Calculated properties

reaction Rh(C2H4)2(Cp)* → Rh(C2H4)(Cp)* + C2H4* on Rh(111) precovered with 5.1 O per nm², 1.57 nm² cell by RPBE//rev-vdW-DF2 (remark: only an estimate, as no saddle converged) → barrier height from the adsorbed reactant to the transition state 1.81 eV, transition-state energy relative to that on the clean surface, both referenced to the gas phase 0.02 eV